Simulation summary

crystal  symmetry  system  functional  remark  result
Mo3Co4Sn2  P-3m1  +1.12% shear deformation between [1-100] and [0001]  WC  -  total magnetic moment per atom 0.7 μB per atom
Ti6Co5Ni  Immm  -  MACE-MPA-0 (machine-learned potential)  -  bulk modulus B0 159 GPa
Fe2Si  P-62m  at 6 gigapascals  DFT-PBEsol  -  average DOS within approximately ±0.2 eV of the Fermi level 0.872 states/eV per atom; spin polarization near EF -21.51 %; largest on-site spin moment 1.832 μ_B
Hg2GeSiP4  I-4  -  hybrid DFT (HSE06)  -  volume per atom 22 Å³/atom
TaPt6Pb  Amm2  -  r2SCAN+SOC  doubtful: it includes the strain energy of another functional's geometry  ΔHf -0.4 eV/atom
Cu9Zn2Ge  P4/mmm  -  r2SCAN+SOC  -  volume per atom 12 Å³/atom
Ti8MnWCo2  C2/m  -  BEEF-vdW  -  average DOS within approximately ±0.4 eV of the Fermi level 1.346 states/eV per atom
Ir4AgCu  Amm2  -  hybrid DFT (HSE06)  -  average DOS within approximately ±0.2 eV of the Fermi level 0.667 states/eV per atom
Ba3SrNb2O9  P-3m1  uniaxial strain ε = -1.2% along [11-20]  hybrid DFT (HSE06)  -  calculated minimum vertical band gap 4.546 eV
LaHg2Tl  Fm-3m  -  DFT (LDA)  -  volume per atom 25 Å³/atom
RbPbBr3  Pnma  -  DFT-PBEsol  -  volume per atom 35 Å³/atom
SrPd2ZnAl  I-4m2  -  hybrid DFT (HSE06)  -  wavenumber of the lowest-lying optical phonon at the Brillouin zone centre (negative if imaginary) 86.95 cm^-1
LaNi2Ge  Cmcm  (001) in-plane biaxial strain of +0.8%  hybrid DFT (HSE06)  -  calculated electronic band gap 0.0 eV
SiCoGe  Pnma  uniaxial strain ε = +2% along [010]  PBEsol+DMFT  -  largest paramagnetic-state d-shell local moment at long times 0.149 μ_B; max. instantaneous d moment 1.341 μ_B; QP mass enhancement 1.273
BaScTe2F  P4/mmm  -  DFT (r2SCAN)  -  calculated electronic band gap 0.5 eV
Sn3Pb3S2Te4  Pm  -  MACE-MPA-0 (machine-learned potential)  without LO-TO splitting  maximum zone-center phonon frequency (no LO-TO splitting) 187 cm^-1